Simulation summary

formula  space group  system  functional  result
Zn₃BeTe₄  P4̄3m  substitutional nitrogen on the tellurium site  HSE06's form, relaxed  EC − ED (hybrid functional, relaxed) 3.47 eV
AlN  F4̄3m  substitutional oxygen on the nitrogen site  HSE06's form, relaxed  EC − ED (hybrid functional, relaxed) 0.08 eV; acceptor ionization energy EA − E_VBM of the defect from hybrid DFT with structural relaxation 5.40 eV; distance of the defect's deepest level from the nearer of the VBM and CBM (hybrid DFT, relaxed geometry) 0.08 eV